DFT results

HSE06 ΔSCF on r2SCAN+rVV10 geometries predicts that a surface Mg atom (bonded to 5 O, and to B of the adsorbate; level with the adsorbate-free surface's top heavy atom; one of 2 alike) beside reacted B2H6 (rearranged) on clean MgO(100) slab (0.71 nm⁻² coverage) (remark: its lab check passed, but had no case like this; its calibration, in a metal, may not carry over; other products may be lower) has a core-level Mg 2p3/2 binding energy (from the vacuum level of the adsorbate-free surface, calibrated to one measured line) of 53.94 eV.